First-principles data

| compound | space group | method | largest atomic moment [μB] | magnetisation [T] | lead of parallel spins over the best other order [meV per magnetic atom] |
|---|---|---|---|---|---|
| Cs2Mn4SnTe3 | No. 38 | r2SCAN+rVV10 | 4.19 | 0.00 | -306 |
| Mn3Fe2F12 | No. 177 | r2SCAN+U | 4.10 | 0.19 | -66 |